When C on O's site next to P on Si's site in alpha-quartz SiO2 [P3221] (charge 0, spin 1/2, about C1 symmetry, nucleus: Si with 3 O at 1.62 to 1.63 Å and 1 C at 1.77 Å, 1.77 Å from the atom with the most spin) is calculated with DD-PBE0 on HSE06 geometries (remark: the isotropic part lacks core polarization), the isotropic ²⁹Si hyperfine coupling a is 50.5 MHz and the axial ²⁹Si hyperfine coupling b (A∥ = a + 2b) is -2.16 MHz.

We ran r2SCAN+rVV10//rev-vdW-DF2 on the reaction SiHOH* → SiOH* + H* on Ru/Si-terminated CsCl-type RuSi(110) (remark: not checked against measurements) and found that its reaction energy (each species adsorbed separately) is -0.02 eV.